{"formula": "FePd2O6", "case": "Pt-for-Pd substitution in a sheet, 1 in 8", "xc": "DFT-r2SCAN", "remark": "doubtful: the cells may be in different spin or electronic states, so their differences needn't come from the stated change", "vacuum work function [eV]": 7.10}
{"formula": "Fe2CoPd3", "sg": "No. 123", "case": "(101) surface, 10.3 Å film", "xc": "DFT-HSE06", "vacuum work function [eV]": 4.18}
{"formula": "Au4Ag3Sn2", "sg": "No. 12", "case": "(100) surface, 13.1 Å film", "xc": "DFT-PBEsol", "vacuum work function [eV]": 4.39}
{"formula": "ZrNbSb", "sg": "No. 62", "case": "(100) surface, 11.0 Å film", "xc": "DFT-HSE06", "vacuum work function [eV]": 2.94}
{"formula": "NbRuCo", "case": "slab model of the (11-20) surface, about 8 Å thick, with Ni for the outermost Co", "xc": "DFT-PBEsol", "vacuum work function [eV]": 4.82}
{"formula": "TlFeSe2", "sg": "No. 12", "case": "(100) surface, 10.3 Å film", "xc": "optB88-vdW", "remark": "not the ground state; doubtful", "vacuum work function [eV]": 4.05}
{"formula": "WMo2O6", "sg": "P42/mnm", "case": "(100) surface, 9.8 Å film", "xc": "GAM", "vacuum work function [eV]": 6.02}
{"formula": "Y2Ni2Sn", "sg": "Immm", "case": "(010) surface, 11.1 Å film", "xc": "v2-sregTM", "vacuum work function [eV]": 3.92}